bare Ru(0001) versus amorphous SiO2 with 4.1 OH per nm², initial uptake of bis(ethylbenzene)molybdenum with no inhibitor, precursor at 10 Pa; transition-state theory on r²SCAN+rVV10 (no better than guessing on published processes) (remark: this method missed its lab check on sticking probabilities; first steps on ideal surfaces, not a film's selectivity; one patch of a glass that a learned potential made; the limits are for a further step that takes 1 s or no time; the slab has a lower form; this approach missed its lab check on selectivity; uptake on Ru(0001) may be too high; uptake on SiO2 is rough); lower bound on the base-10 logarithm of the uptake rate on Ru(0001) relative to SiO₂ at 150 °C: 5.9; lower bound on the base-10 logarithm of the uptake rate on Ru(0001) relative to SiO₂ at 250 °C: 5.9; lower bound on the base-10 logarithm of the uptake rate on Ru(0001) relative to SiO₂ at 350 °C: 5.9; upper limit of log10(R_Ru(0001)/R_SiO₂) for uptake at 150 °C: 7.4; upper limit of log10(R_Ru(0001)/R_SiO₂) for uptake at 250 °C: 9.7; upper limit of log10(R_Ru(0001)/R_SiO₂) for uptake at 350 °C: 11.3